Calculated properties

tetragonal ordered Mg0.5Zn0.5O (space group P-4m2), -0.75% biaxial strain in the (001) plane / PBE (remark: without LO-TO splitting) / highest zone-center phonon frequency 520 cm⁻¹
orthorhombic Li2PbHfSe4 (space group Pmm2) / PET-OMat-S (machine-learned potential) (remark: without LO-TO splitting) / highest zone-center phonon frequency 263 cm⁻¹
tetragonal Ca2ZrTiO6 (space group P4/mmm) / PBEsol / lowest optical phonon at the zone centre (negative if imaginary) -210.3 cm⁻¹
monoclinic ZrGeSi4O12 (space group C2) / MACE-MPA-0+D3(BJ) (machine-learned potential) / lowest optical phonon at the zone centre (negative if imaginary) 52.41 cm⁻¹